Q: What does r²SCAN give for RuTlO3 [R-3c]?
A: The atomic volume is 16.7 Å³/atom.